DFT results

Pt2CuIn (P4/mmm, no. 123), +2% strain applied along the [100] axis
functional: DFT-PBE
density of states within about 0.2 eV of the Fermi level: 0.270 states/eV per atom
energy relative to the unstrained cell: 2.159 meV/atom
uniaxial stress, positive in tension: 2.380 GPa

NiFe (P-6m2, no. 187), applied [1-100]–[0001] shear of +3%
functional: DFT-PBEsol
density of states within about 0.2 eV of the Fermi level: 0.925 states/eV per atom
mean Fermi velocity: 3.192 10⁵ m/s
spin polarisation near the Fermi level: -41.10 %
largest spin moment on one atom: 2.367 μB
energy relative to the unstrained cell: 2.337 meV/atom
shear stress: 2.321 GPa
experimental value: unstrained Fe0.5Ni0.5 (alloy, Fm-3m): ordered moment 2.54 μB (single crystal, for Fe, 300 K, disordered, neutron scattering)

ReFePt4Ga2 (R-3m)
functional: DFT-PBEsol
remark: doubtful
density of states within about 0.2 eV of the Fermi level: 0.908 states/eV per atom
spin polarisation near the Fermi level: -27.37 %
largest spin moment on one atom: 3.014 μB

SnGe (P63mc, no. 186), -2.4% strain applied along the [0001] axis
functional: DFT-r2SCAN
density of states within about 0.2 eV of the Fermi level: 0.024 states/eV per atom
energy relative to the unstrained cell: 6.182 meV/atom
uniaxial stress, positive in tension: -2.868 GPa